We ran hybrid DFT (HSE06) on TaSn (I4/mmm) and found that its V/N is 22 Å3/atom.